{"compound": "Si", "space_group": "Fd-3m, #227", "system": "temperature: 300", "method": "PET-OMAD, anharmonic (SCPH), on a structure that the potential relaxed and DFT didn't", "static ω_min in the supercell (SCPH, ML potential, T = 300 K) [cm⁻¹]": 78, "static-limit frequency of the lowest-lying mode that doubles the unit cell, from SCPH at 300 K with a machine-learned force field [cm⁻¹]": 95, "anharmonicity measure σ including zero-point motion at 300 K from SCPH with a machine-learned potential": 0.17, "vibrational free energy at 300 K from SCPH with a machine-learned potential [meV per atom]": 31.5, "SCPH stabilisation temperature with a machine-learned force field [K]": 0.0, "σ^A (300 K, SCPH, MLIP, no zero-point motion)": 0.16}
{"compound": "ZrSe2", "space_group": "P-3m1, #164", "method": "phonons at Γ and the response to a field (r2SCAN+rVV10)", "static dielectric constant used in AMSET": 40.1, "effective polar-optical-phonon (POP) energy [meV]": 30}